O6 Pb1 Sr2 Zr1 [P4/mmm, #123] | SevenNet-0 (machine-learned potential) | lowest optical phonon frequency at Γ (imaginary shown as negative) -92.07 cm^-1